According to DFT-PBEsol, rhombohedral AgInSe$_2$ (R$\bar{3}$m) (uniaxially strained by +1.6% along [1$\bar{1}$00]) has a DOS within ~0.2 eV of E$_F$ of 0.357 states/eV per atom, an average electron speed at the Fermi level of 4.768 10⁵ m/s, an E$_{strain}$ of 1.100 meV atom⁻¹ and a uniaxial normal stress (compression negative) of 1.084 GPa.
According to TASK, hexagonal AlBNP (P$\bar{6}$m2) (uniaxially strained by -3% along [11$\bar{2}$0]) has a calculated band-gap energy of 0.48 eV.
According to DFT-PBEsol, Sn2C3Si3 (R3m) has a DOS within ~0.2 eV of E$_F$ of 0.238 states/eV per atom.
At the DFT-PBEsol level, tetragonal ScZrRu$_3$Ni$_3$ (P$\bar{4}$m2) (uniaxially strained by -0.8% along [110]) shows a lattice parameter a of 3.825 Å, a lattice constant c of 7.445 Å, a ρ of 9.382 g/cm^3, a ⟨d$_{NN}$⟩ of 2.650 Å, a distance from zirconium to the closest atom in its first coordination shell of 2.694 Å and a distance from zirconium to the furthest atom in its first coordination sphere of 2.715 Å.
At the DFT (LDA) level, orthorhombic PbPt$_3$S$_4$ (Pmmm) shows a DOS within ~0.2 eV of E$_F$ of 0.410 states/eV per atom.
At the DFT-PBEsol level, tetragonal Mg$_3$HfSn$_2$O$_9$ (P4/mmm) shows an atomic volume of 12.8 Å3/atom.
At the revTPSS level, hcp Ni (antiferromagnetic order between adjacent (0001) planes) shows a total magnetic moment per atom of 0.00 μ_B/atom. When Ni (fcc, Fm-3m) is measured, the saturation moment per atom is 0.615 μB (0 K).
According to PW91, tetragonal InAuP$_2$ (P$\bar{4}$m2) has a lowest zone-centre optic mode frequency (negative when imaginary) of 66.17 1/cm.
At the DFT-PBEsol level, beta-Nb2N (P-31m) (+2.4% biaxial strain in the (0001) plane) shows an ε$_{zz}$ (z normal to the (0001) plane) of -2.018 %.
At the PET-OMat-S (machine-learned potential) level, TaVO4 (P-421m) shows an elastic stiffness c44 of 70.26 GPa.
At the DFT-PBE level, rhombohedral ZrSiC$_2$ (R3m) shows a formation energy per atom of -0.01 eV atom⁻¹.
At the DFT-PBEsol level, monoclinic ordered CuIn$_{0.75}$Ga$_{0.25}$O$_2$ (P2/m) (uniaxial strain ∥ [100]: +3%, transverse dimensions constant) shows a ⟨d$_{NN}$⟩ of 1.915 Å, a distance from gallium to the closest atom in its first coordination shell of 2.040 Å and a distance from gallium to the furthest atom in its first coordination sphere of 2.075 Å.